single Au adatom on a freestanding 1T-SnS2 monolayer by rev-vdW-DF2 -> stable charge state at midgap Fermi level 1 e
4H-SiC (space group P63mc), N on C's site next to interstitial O, 4H polytype, charge -1, Cs symmetry, atom: the defect's N, with 4 Si as neighbours by DFT-r2SCAN (remark: further local modes may be missing) -> highest single-atom vibrational wavenumber with all other atoms frozen 777 cm-1, Einstein-oscillator wavenumber ν̃_E for one atom vibrating along its second-stiffest axis in an otherwise rigid lattice 683 cm-1, lowest principal Einstein frequency of the atom with the rest of the lattice held fixed 440 cm-1
gaseous (tert-butylimido)tris(ethylmethylamido)tantalum (Ta(NtBu)(NEtMe)3), C atom (bonded to 3 H and N; one of 3 alike), isolated molecule by HSE06 ΔSCF on r2SCAN+rVV10 geometries (remark: its lab check passed, but lacked some of these elements) -> carbon 1s ionisation energy referred to the vacuum level and calibrated against one measured line 290.89 eV, C 1s core-level shift with respect to C bound to 4 H atoms in gaseous CH4 0.05 eV
amorphous In-Zn oxide (In:Zn = 1:1), Zn atom (bonded to 5 O; 3.64 Å from the defect) at an O vacancy (charge 0; the missing O was bonded to 3 In and 1 Zn; nearest metals In at 2.0 Å, In at 2.4 Å, Zn at 2.6 Å, In at 2.8 Å and Zn at 3.4 Å) by HSE06 on r2SCAN geometries (remark: such values missed their lab check; a learned potential made the glass) -> zinc-67 quadrupolar coupling C_Q 8.6 MHz